Calculated properties

compound	symmetry	theory	remark	result
rhombohedral Ni₃RhGa₄	No. 146	r2SCAN	-	intraband plasma frequency 4.05 eV; Fermi velocity v_F (rms) 3.75 ×10⁵ m/s; electrical resistivity times electron MFP 11.8 ×10⁻¹⁶ Ω m²; ħω_p,min 3.91 eV; largest principal value of ω_p 4.32 eV; ρ × λ (best axis) 10.7 ×10⁻¹⁶ Ω m²
rhombohedral Y₂SnSe	No. 166	r2SCAN+rVV10	-	avg. Bader charge (Y) 1.70 e; avg. Bader charge (Sn) -1.89 e; avg. Bader charge (Se) -1.51 e
CaAu6Si2	P4/mmm	r2SCAN	metallic, and in good metals electrons carry most of the heat	ratio of bulk modulus to shear modulus 5.33; compressional wave velocity 3.39 km/s; shear wave velocity 1.31 km/s; mean sound speed 1.49 km/s; Debye temperature 168 K; minimum phonon thermal conductivity 0.48 W/m-K
hexagonal WMn₂	No. 194	r2SCAN	-	ρλ product along the least favorable axis 25.5 ×10⁻¹⁶ Ω m²
orthorhombic YRhIr₂B₂	No. 65	r2SCAN	-	unscreened Drude plasma energy 4.58 eV; smallest principal Drude plasma energy ħω_p 3.03 eV; solar-weighted absorptance of an optically thick sample 42 %; visible light transmittance of a 10 nm film 25 %; average interband dielectric loss factor ε″ over the 800–2500 nm band 28
triclinic Ag₂MoCl₆	No. 2	r2SCAN+U+rVV10 shifted to the HSE06 gap	-	long-wavelength index of refraction 2.28; electronic dielectric constant 5.19; n at 589 nm 2.25; long-wavelength Δn 0.336; birefringence at 589 nm 0.641; photon energy hν at the 1 per micron onset of direct absorption 1.29 eV
tetragonal AgMg₂AlSe₄	No. 121	HSE06	-	calculated E_g^dir 2.95 eV; calculated electronic band gap E_g with SOC included 2.89 eV
tetragonal Rh₃PdAl₄	No. 123	r2SCAN	-	⟨V_Bader⟩(Rh) 21.7 Å^3; ⟨V_Bader⟩(Pd) 21.0 Å^3; ⟨V_Bader⟩(Al) 5.4 Å^3
hexagonal Nb₃VS₆	No. 182	HSE06	-	conduction-band effective mass along the lightest axis 1.7 m_e; electron effective mass along the heaviest direction 3.2 m_e; electron DOS effective mass 4.4 m_e; effective conduction band density of states (300 K) 2.3e+20 cm⁻³; hole effective mass 0.14 m_e; smallest eigenvalue of the hole effective mass tensor 0.10 m_e
monoclinic Sc₃Co₂Ga₇	No. 10	r2SCAN	-	ρλ product along the least favorable axis 71.3 ×10⁻¹⁶ Ω m²
tetragonal MoPt₆Ga	No. 123	r2SCAN	-	shear modulus 85.0 GPa; modulus of elasticity in tension 229 GPa; ν 0.35; density ρ 18.3 g/cm^3; bulk modulus under hydrostatic loading 253 GPa; universal anisotropy index A^U 0.22
orthorhombic Sc₂ZrNi₄Ge₂Si₂	No. 71	r2SCAN	-	⟨V_Bader⟩(Sc) 10.2 Å^3; ⟨V_Bader⟩(Zr) 14.4 Å^3; ⟨V_Bader⟩(Ni) 13.5 Å^3; ⟨V_Bader⟩(Ge) 20.5 Å^3; ⟨V_Bader⟩(Si) 14.3 Å^3
monoclinic Ti₂Pd₄Pt	No. 12	r2SCAN	-	electronic density of states N(E_F) with SO coupling 0.44 per eV per atom
monoclinic LaPdSi₃	No. 10	r2SCAN	-	average interband dielectric loss factor ε″ over the 800–2500 nm band 27
rhombohedral La₂PS	No. 166	r2SCAN+rVV10	-	minimum lanthanum–phosphorus bond distance d_min 2.96 angstrom; minimum lanthanum–sulfur bond distance d_min 3.00 angstrom
Ba2Rh3AuSn4	P-4m2	r2SCAN	-	calculated electronic band gap E_g with SOC included 0.00 eV
monoclinic Na₂Ba₃(CN₂)₄	No. 14	r2SCAN	-	mean atomic volume 16 Å³/atom
monoclinic Y₆ZnS₅	No. 12	r2SCAN	-	ε_2^inter(3 eV) 4.3; ε_2^inter(5 eV) 4.2
Ti2Te3Se	Pm	r2SCAN+rVV10	-	unscreened Drude plasma energy 1.94 eV; smallest principal Drude plasma energy ħω_p 0.79 eV; first (lowest) plasmon energy 18.08 eV; solar-weighted absorptance of an optically thick sample 55 %; visible light transmittance of a 10 nm film 46 %; width of the photon-energy range with hyperbolic dispersion 0.10 eV
CoNi12Al3	P4/mmm	r2SCAN	-	d(log moment)/d(log volume) 0.77; bulk modulus under hydrostatic loading 205 GPa
hexagonal ScSe	No. 194	r2SCAN	-	V_zz at the Sc nucleus -0.93 ×10²¹ V/m²; scandium electric field gradient (EFG) asymmetry parameter 0.00; magnitude of C_Q(Sc) 4.95 MHz; highest nuclear quadrupole resonance frequency of scandium 1.06 MHz
orthorhombic Ba₃GaAs₃	No. 62	r2SCAN+rVV10	-	ratio of bulk modulus to shear modulus 1.94; compressional wave velocity 3.67 km/s; shear wave velocity 2.03 km/s; mean sound speed 2.26 km/s; Debye temperature 211 K; minimum phonon thermal conductivity 0.42 W/m-K
monoclinic Ca₅Cu₄	No. 14	r2SCAN	-	enthalpy of formation -0.1 eV atom⁻¹
tetragonal ZnPtTaO₆	No. 102	r2SCAN	-	total magnetic moment per atom 0.1 Bohr magnetons per atom
tetragonal LaPt₂GaAl	No. 119	r2SCAN	-	5d-projected local density of states at the Fermi level per eV per lanthanum atom 0.79; 4f-projected local density of states at the Fermi level per eV per lanthanum atom 0.13; 5d-projected local density of states at the Fermi level per eV per platinum atom 0.28; 4s-projected local density of states at the Fermi level per eV per gallium atom 0.059; 4p-projected local density of states at the Fermi level per eV per gallium atom 0.58; 3p-projected local density of states at the Fermi level per eV per aluminum atom 0.54
hexagonal LaFe₃Si₂	No. 194	r2SCAN	-	density of states at the Fermi level 0.51 per eV per atom
rhombohedral EuHgBr₂	No. 166	r2SCAN+rVV10	-	total magnetic moment per atom 1.8 Bohr magnetons per atom
RbTiBr3	P-1	HSE06	-	maximum absolute local magnetic moment on Ti (atomic-sphere integration) 1.55 Bohr magnetons
monoclinic TlAgPuCl₅	No. 15	r2SCAN+rVV10	-	energy offset ΔE to the next same-spin valence band 0.00 eV; separation of the valence-band edges of the two spin channels 1.39 eV
YCu3Ni4O12	Im-3	r2SCAN+U	-	intraband plasma frequency 2.51 eV; Fermi velocity v_F (rms) 3.63 ×10⁵ m/s; electrical resistivity times electron MFP 31.1 ×10⁻¹⁶ Ω m²; degree of spin polarization of the current 100 %
orthorhombic Sc₆CoRh₅	No. 65	r2SCAN	-	enthalpy of formation -0.9 eV atom⁻¹
tetragonal NaSn₅	No. 113	r2SCAN	-	average interband dielectric loss factor ε″ over the 800–2500 nm band 20